Computed values

amorphous HfO2 with 6.7×10¹⁴ OH/cm², tetraisopropoxohafnium adsorbed on a full inhibitor layer of aniline (bound by aniline + OH* → C6H6N* + H2O; 4.2 per nm²), cell footprint 1.19 nm², gas pressure set to 10 Pa by transition-state theory on r2SCAN+rVV10 (remark: not checked against measurements; crowded by its periodic images; one patch of a glass that a learned potential made; with estimated vibrations) → log10 θeq of the intact molecule at 250 °C, neglecting reactions -6.8